C1 N2 Ta3 (Amm2, no. 38), (010) face, 13.7 Å film / PBEsol / density of electronic states g(E) within roughly 0.2 eV on either side of the Fermi level 0.377 states/eV per atom